First-principles data

| Formula | Space group | Functional | Remark | Result |
|---|---|---|---|---|
| KCaBO3 | C2/c | r2SCAN0 | without LO-TO splitting | highest Γ-point phonon frequency 1242 cm^-1 |
| Mg4ZnSe5 | P21 | DFT-r2SCAN | - | electronic part of the relative permittivity at the r²SCAN level 4.57 |